At the DFT (r2SCAN) level, SbSeOF7 [Cm] shows a magnetic moment of 0.00 μB/atom.

At the DFT (r2SCAN) level, Ti3Rh3As2Te [Imm2, #44] shows a volume of 17.7 Å³/atom.

According to HSE06+D3, NaCu3Te2 [R-3m, #166] has a magnetic moment of 0.00 μB/atom.

According to DFT (r2SCAN), LiCuSi [Cmcm, #63] has a magnetic moment of 0.00 μB/atom.

According to r2SCAN+rVV10, HgVO3 [P-1] has a volume of 14.0 Å³/atom.

At the DFT (PBE) level, NaCu2TaS4 [Ama2, #40] shows a formation energy of -0.79 eV/atom.

According to DFT (r2SCAN), Lu2NiSn6 [Cmmm] has a density of 8.86 g/cm³, an energy above competing phases of -5 meV/atom, a cohesive energy of 4.05 eV/atom and a states at Fermi level of 0.31 per eV per atom.

According to DFT (r2SCAN), LiCoBO3 [P-1, #2] has a formation energy of -2.06 eV/atom.

At the DFT (r2SCAN) level, Zr2TiO3 [P-62m, #189] shows a formation energy of -2.83 eV/atom.

At the DFT (r2SCAN) level, NiPdHg4 [P4/mmm, #123] shows a shear modulus of 27 GPa and a Young's modulus of 74 GPa.

According to r2SCAN+rVV10, RuICl7 [C2, #5] has a calculated least direct gap of 0.91 eV.

According to DFT (r2SCAN), K3TaSe6 [P-42m, #111] has a density of 3.93 g/cm³, an energy above competing phases of 42 meV/atom and a cohesive energy of 3.58 eV/atom.

According to r2SCAN+rVV10, Ga2HfCl6 [Fm-3m] has a formation energy of -1.55 eV/atom.

At the hybrid DFT (HSE06) level, Hf3Ta2O11 [P21/c, #14] shows a calculated band gap of 4.84 eV.

According to DFT (PBE), TlSiBO4 [R-3, #148] has a magnetic moment of 0.00 μB/atom.

According to DFT (r2SCAN), ilmenite-type CaPbO3 [R-3, #148] has a bulk modulus of 117 GPa.

At the DFT (r2SCAN) level, Cu3Ni4O7 [R3, #146] shows a largest atomic moment of 1.55 μB and a magnetisation of 0.00 T.

According to DFT (r2SCAN), KZn4TlSb4 [Pmc21, #26] has a calculated band gap of 0.00 eV.

According to PBE+U, CaCu3Mn4O12 [Im-3] has a formation energy of -1.62 eV/atom.

According to DFT (r2SCAN), β-NaMnO2 has a formation energy of -2.08 eV/atom.

According to hybrid DFT (HSE06), SrPb2P2 [P63/mmc, #194] has a calculated band gap of 0.62 eV.

According to PBEsol+DMFT at 600 K, VO2 [Imma] (double counting: following, kelvin: 600) has a magnetic ions' share of the states at the poorer edge of the gap by DMFT, taken as 0 if there is no gap or a wide band sets it of 0.0 %.

At the DFT (r2SCAN) level, Zr2Si [Pnma, #62] shows a calculated band gap of 0.00 eV. In the lab, Zr2Si (tetragonal, I4/mcm) shows a band gap of 0 eV (metallic, no gap).

At the DFT (r2SCAN) level, Sr2FeRuO6 [P4/mbm, #127] (remark: the magnetic order is undecided) shows a largest atomic moment of 3.47 μB, a magnetisation of 0.69 T, a size of the spin polarisation at Fermi level of 38 % and a lead of parallel spins over the best other order of 2 meV per magnetic atom.